Calculated properties

Calculations on the first transition state in the aqueous oxidation of the Si-Ge bond of Si(OH)2-Ge on an edge of a ten-atom cage cut from silicon and capped with H, as on a (100) face, with Si elsewhere (a cluster model of SiGe) by H2O2 (3 further explicit waters, etchant at 1 mol/L, multistep oxidation; at this point: Si-O forms and H transfer) with B3LYP-D4/C-PCM yield a Si(central)–Ge(leaving) bond length of 2.488 Å, an unsigned wavenumber of the imaginary mode of 571 cm⁻¹, a forming Si–O bond distance of 2.006 Å and an angle between the forming bond and the leaving-group bond of 177 °.
With B3LYP-D4/C-PCM, we obtain for the second intermediate along the reaction coordinate for Si–Ge cleavage by OH⁻ in water (SiGe modeled as a SiH2(GeH3)-GeH3 cluster) (6 further explicit waters, etchant at 1 mol/L, associative path; at this point: with the bond broken and a new group on the center) a Si(central)–Ge(leaving) bond length of 4.304 Å, a length of the new Si-O bond of 1.668 Å and a ∠(new ligand–central atom–leaving group) of 42 °.
With B3LYP-D4/C-PCM, we obtain for TS3 (aq.) of OH⁻/N(CH3)4⁺ etching of the Si-Ge bond in cluster Si(GeH3)2(OH)-GeH3 modelling SiGe (3 further explicit waters, etchant at 1 mol/L, its parts already together, associative path; at this point: H transfer) a Si(central)–Ge(leaving) bond length of 4.190 Å and an unsigned wavenumber of the imaginary mode of 1417 cm⁻¹.
Calculations on the intermediate in the aqueous oxidation of the Si-Ge bond of Si(GeH3)2(OH)-GeH3 (a cluster model of SiGe) by H2O2 with NH3 (3 further explicit waters, etchant at 1 mol/L, its parts already together, multistep oxidation; at this point: adduct) with B3LYP-D4/C-PCM yield a Si(central)–Ge(leaving) bond length of 2.427 Å.
Calculations on the second transition state in the aqueous cleavage of the Si-Ge bond of SiF3-Ge(SiH3)3 (a cluster model of SiGe) by HF (3 further explicit waters, etchant at 1 mol/L, associative path; at this point: Si-Ge breaks) with B3LYP-D4/C-PCM yield a Si(central)–Ge(leaving) bond length of 3.246 Å and an unsigned wavenumber of the imaginary mode of 82 cm⁻¹.
Calculations on the second TS in the oxidation of the Si-Ge linkage of the Si(OH)2F-GeH3 SiGe cluster by H2O2 in aqueous solution (3 further explicit waters, etchant at 1 mol/L, multistep oxidation; at this point: Ge-O forms, Si-Ge breaks, O-O breaks and H transfer) with B3LYP-D4/C-PCM yield a Si(central)–Ge(leaving) bond length of 2.501 Å and an unsigned wavenumber of the imaginary mode of 472 cm⁻¹.